DFT results

According to optPBE-vdW, S(P) in CaFeIrP2 [No. 119] (1 in every 10 substituted) has a density of states within about 0.4 eV of the Fermi level of 0.453 states/eV per atom. At the r2SCAN-L level, Zr8Al2C3N3 [No. 164] shows a density of states within about 0.4 eV of the Fermi level of 0.284 states/eV per atom. According to r²SCAN, a (110) slab of TaWMo2 [No. 123] (d_slab = 4.5 Å) has a surface energy of 3.1 J/m². According to r2SCAN+rVV10, SnInS2Br [No. 11] has a lattice constant a of 6.379 Å, a lattice constant b of 5.485 Å, a lattice constant c of 7.966 Å, a density of 4.525 g/cm³, a mean distance to the nearest neighbour of 2.518 Å and a β of the conventional cell of 96.22 °. At the HSE06 level, Zn(Mg) (site 3 of 3) in Ca2Mg9La [No. 12] (1 in every 27 substituted) shows a density of states within about 0.4 eV of the Fermi level of 0.533 states/eV per atom. According to DD-r2SCANH, Ti(V) (site 2 of 2) in YInV2O8 [No. 119] (1 in every 8 substituted) has a calculated widest gap near the Fermi level of 3.666 eV, a calculated gap between filled and empty levels of 1.485 eV, a net spin moment of the cell of 1 μB and a largest spin moment on one atom of 0.252 μB. According to MS-PBEl, the (010) surface of HfAu5 [Cmmm] (18.1 Å film) has a density of states within about 0.2 eV of the Fermi level of 0.458 states/eV per atom. According to MGGAC, a (11-20) slab of CsRbO [No. 160] (d_slab = 4.1 Å) has an ionization energy of 1.7 eV. At the SG4 level, GaGe2Sb [No. 122] shows a density of states within about 0.4 eV of the Fermi level of 0.075 states/eV per atom. At the PET-OMat-S (machine-learned potential) level, Sc2Pd3Sn2 [No. 160] shows a lowest optical phonon at the zone centre (negative if imaginary) of 59.92 cm⁻¹. At the PET-OMAD-S (machine-learned potential) level, YPdBi2 [No. 129] shows a lowest optical phonon at the zone centre (negative if imaginary) of 37.23 cm⁻¹. At the PET-OMAD-S (machine-learned potential) level, W6Nb5MoPt4 [No. 121] (remark: doubtful: it relaxed to a cell whose proportions differ from the given one's by over 8%) shows a shear modulus (Hill average) of 74.41 GPa, a Young's modulus (Hill average) of 203.2 GPa, a highest zone-centre vibration of the computed cell of 227.5 cm⁻¹, an energy of mixing from W3Mo3Pt2 and W3Nb3Pt2 in the P-4m2 structure of -5.797 meV/atom, a Poisson's ratio (Hill average) of 0.365 and a longitudinal speed of sound in a polycrystal of 4.704 km/s. According to GGA-PBEsol, Ga3Al4P2As5 [No. 160] has a calculated widest gap near the Fermi level of 0.982 eV and a calculated gap between filled and empty levels of 0.982 eV. At the r²SCAN level, Pb(In) (site 1 of 2) in In4GaAlAs6 [No. 21] (1 in every 8 substituted) shows a lattice constant a of 5.987 Å, a lattice constant b of 18.08 Å, a lattice constant c of 5.988 Å, a mean distance from the doped site to its 4 nearest neighbours of 2.775 Å and a change in volume per atom of 1.987 %. According to SevenNet-l3i5+D3(BJ) (machine-learned potential), V(O)[0] (next to 5 Mg and 1 Zn) in ordered Mg0.5Zn0.5O [No. 10] (32-atom cell, μi = μi(pure element)) has a formation energy of 6.3 eV. According to r²SCAN, a (110) slab of Au5Cu [No. 123] (d_slab = 8.1 Å) has a work function of 5.0 eV.